Formula, Symmetry, System, Method, Specific surface energy [J/m^2]
CuCsF₃, "P4/mbm, no. 127", "(1 0 1) face, 8.4 Å thick film", r²SCAN, 0.38